DFT results

DFT (PBEsol) predicts that 3C-GeC ((001)-plane biaxial strain: +3%, cell clamped out of plane) has a directionally averaged hole effective mass (harmonic mean) of 0.328 m_0, an E_strain of 27.25 meV/atom and a mean in-plane stress σ_∥ (positive = tensile) of 11.60 GPa.

r2SCAN meta-GGA predicts that Cl1 H1 Li2 (P4/mbm, no. 127) has a CBM effective mass of 0.48 m_0.

DFT (PBEsol) gives Ge1 N8 Si5 (Pm, no. 6) a heat of formation of -1.15 eV per atom.

DFT (PBEsol) gives F1 Ni1 P1 Sn1 (P4/mmm, no. 123) (P = 12 GPa) a calculated bandgap of 0.00 eV.

revPBE gives anti-K2NiF4-type Sr₄Sb₂O a calculated bandgap of 1.08 eV.

r2SCAN meta-GGA predicts that an atomically thin sheet of Br4 Hf2 N4 Ti1 Zr1 (in-plane strain: +0.75%, biaxial) (remark: doubtful) has a valence band maximum below the vacuum level of 6.74 eV.

DFT (PBEsol) predicts that Ca2NBr (R-3m) (+2.25% biaxial strain in the (0001) plane) has a strain component in the direction normal to (0001) of -1.175 %.

PBE+D3(BJ) gives Ga3 In1 Se4 (P3m1, no. 156) (remark: without LO-TO splitting) a highest optical phonon frequency at Γ of 297 cm-1.

DFT (PBEsol) predicts that Nb1 O8 Ti1 V2 (Cmm2, no. 35) (uniaxial strain ε = -1% along [001]) has a mean atomic volume of 10.3 A^3/atom.

rigid-ion Morse (force field) gives Ba1 O6 Sr1 Ti1 Zr1 (Pmm2, no. 25) (uniaxial strain ε = -2.4% along [001]) (remark: doubtful) an E_strain of 6.615 meV/atom and an applied uniaxial stress (σ > 0 for tension) of -6.588 GPa.

DFT (PBEsol) gives K1 Mg7 (P6̄m2, no. 187) a density of electronic states g(E) within roughly 0.2 eV on either side of the Fermi level of 0.481 states/eV per atom.

PBE+D3(BJ) gives SnGe5N8 (R-3m) (-0.8% biaxial strain in the (11-20) plane) a calculated minimum vertical band gap of 1.540 eV.

r2SCAN meta-GGA predicts that Cr1 Fe1 Pt2 (Pmmm, no. 47) (remark: doubtful: it includes the strain energy of another functional's geometry) has a heat of formation of -0.37 eV per atom.

SevenNet-0 (machine-learned potential) gives Pt2NiAg2Cu7 (Pmmm) (-1.2% biaxial strain in the (001) plane) an E_strain of 1.695 meV/atom and a mean in-plane stress σ_∥ (positive = tensile) of -1.762 GPa.

WC gives RuSi2 (Fm-3m) (on the lattice of CoSi2) a density of states at the Fermi level of 0.670 states/eV per atom.

DFT (PBEsol) predicts that CuAl3 (I4/mmm) has a ρ_0λ within the basal plane of 5.946 10⁻¹⁶ Ω m² and an out-of-plane (c-axis) ρλ product of 6.774 10⁻¹⁶ Ω m².